crystal; space group; case; theory; remark; result
reduced-density amorphous InGaZnO₄ (ρ = 5.53 g cm⁻³); -; O atom (bonded to 1 In and 2 Ga at 1.86 to 2.17 Å), melt-quench model no. 2, without defects; r²SCAN with semicore states; "such values missed their lab check; a learned potential made the glass"; ¹⁷O quadrupolar coupling constant C_Q 3.62 MHz
LuPdGa2; Cmcm; r2SCAN structure, axes a < c < b; hybrid DFT (HSE06); -; "product of bulk resistivity and electron mean free path for current along a, with constant mean free path 13.6 ×10⁻¹⁶ Ω m²; ρ₀λ product along b (constant mean free path approximation) 17.4 ×10⁻¹⁶ Ω m²; c-axis ρ₀λ figure of merit in the constant-mean-free-path approximation 15.4 ×10⁻¹⁶ Ω m²; ratio λ/⟨σ⟩ of mean free path to direction-averaged conductivity (constant λ) 15.3 ×10⁻¹⁶ Ω m²"
gas-phase ion-pair formation e⁻ + MoMeF → MoF⁺ + CH3⁻ + e⁻; -; -; CCSD(T)//ωB97X-D3(BJ); not checked against measurements; minimum energy thermochemically required for the reaction at 0 K 10.38 eV
W(001)/Hf₀.₅Zr₀.₅O₂/W(001) heterostructure with Hf₀.₅Zr₀.₅O₂ in the orthorhombic phase; -; "Zr atom (bonded to 7 O at 2.04 to 2.23 Å; 5.1 Å into the orthorhombic Hf0.5Zr0.5O2 from the electrode's outer plane that the polarization points towards) in a stack"; DFT (r2SCAN); one small model of the interface; topological (Bader) charge of Zr in the ground state 2.66 e
Si(100)-(2×1), with one H on each dimer atom; -; band of the Si-H stretch of SiH bonded to three Si (5 modes per cell) at the reacting site before the step Si-H* + MoCl5 → Si-MoCl4* + HCl, 1.2 nm² cell; rev-vdW-DF2; -; intensity-weighted band centre (harmonic) 2082 cm^-1
amorphous-phase Si₂N₂O; -; reaction Si-O + H2O → Si-OH + H-O of one molecule with one Si-O bond, for one 1.63 Å Si–O bond selected for low transition-state energy, attacked Si coordinated by 3 O and 1 N, leaving O by 2 Si, Si–O–Si angle 120°; r²SCAN on r²SCAN+rVV10 geometries; "not checked against measurements; a learned potential made the glass"; pre-reactive complex energy relative to the separated reactants (free molecule and empty glass) -0.43 eV
Y2Ni2Ga; Immm; r2SCAN structure, axes a < b < c; r²SCAN + Boltzmann transport with a constant mean free path; not checked against measurements; "transverse ordinary magnetoresistance Δρ/ρ0 (three-axis mean, B × mean free path = 100 T·nm) 1.6 %; transverse ordinary magnetoresistance Δρ/ρ0 (three-axis mean, B × mean free path = 1000 T·nm) 35 %; longitudinal orbital MR (three-axis average, field × mean free path = 100 T nm) 0.94 %; longitudinal orbital MR (three-axis average, field × mean free path = 1000 T nm) 19 %"
BF₃ on 2×1-reconstructed Si₀.₅Ge₀.₅(100) with both atoms of each dimer capped by one Cl; -; molecular adsorption, coverage 0.82 nm⁻²; HSE06-D3//r²SCAN+rVV10; "not checked against measurements; one random arrangement of the alloy"; E_slab+ads − E_slab − E_ads,free -0.15 eV